Calculated properties

rev-vdW-DF2 predicts that LuSnSe (P4/nmm) has a crystallographic density D_x of 8.55 g/cc, an E_hull (compound itself excluded from the hull) of 76 meV/atom and a density of states at the Fermi level of 0.36 per eV per atom.
DFT-r2SCAN predicts that Zr2Ge (I4/mcm) has a formation energy from the elements of -0.81 eV atom⁻¹.
DFT-r2SCAN gives the (11-23) surface plane of ordered W0.5Mo1.5N3 (P6_3/mcm) a surface energy σ of 2.34 J/m^2.
r2SCAN+U gives Ni5O8 (P6_3mc) an incompressibility of 178 GPa.